DFT results

Hf3Ru4In (Im-3m)
functional: DFT-r2SCAN
modulus of elasticity in shear: 102 GPa
tensile modulus: 263 GPa

rock-salt manganese(II) oxide (Fm-3m)
functional: r2SCAN+U
modulus of elasticity in shear: 68 GPa
tensile modulus: 179 GPa
expt.: shear modulus = 67 GPa (polycrystal, 298 K), Young's modulus = 176 GPa (polycrystal, 298 K)